Simulation summary

Crystal	Space group	System	Theory	Remark	Result
NaIn2GaI4	P2/m	neutral missing iodine atom (VI) (next to 1 Ga, 3 In and 2 Na), 32-atom host supercell	TASK	-	total spin moment per cell 1 μB; maximum local spin moment 0.059 μB
(100) Cr3Al4 surface	I4/mmm	7.5 Å thick film	AM05	doubtful	work function 3.66 eV
(100) Cs2SbOF5 surface	I4mm	12.6 Å thick film	HSE06	-	average nearest-neighbour interatomic distance 2.185 angstrom; slab thickness d between the centres of the outermost atoms 12.00 angstrom; minimum nearest-neighbour distance 1.829 angstrom
TaPtS2Se2	P3m1	substitutional niobium on the tantalum site (NbTa), on 1 of 4 sublattice sites	HSE06	-	D(E) averaged from about 0.4 eV below to about 0.4 eV above E_F 0.247 states/eV per atom